Q: What does HSE06 ΔSCF give for a Ga atom (bonded to 4 O at 1.80 to 1.89 Å; 3.4 Å from the defect's centre; 3.4 Å into the amorphous InGaZnO4 from the interface) at an O vacancy with added F (charge +1; 4.0 Å into the amorphous InGaZnO4 from the interface) in a stack of bilayer model 2 of a-SiO₂ on top of a-InGaZnO₄ (remark: atoms' shifts narrowly missed their lab check; one small model of the interface; includes a wider rearrangement of the stack; atoms move off their sites)?
A: The Ga 2p CLS vs. the same atom with the defect absent is 0.32 eV.